{"formula": "orthorhombic TlNbS3", "sg": "Pnma", "xc": "r2SCAN+rVV10", "mean mass of the heavier carrier [mₑ]": 1.30}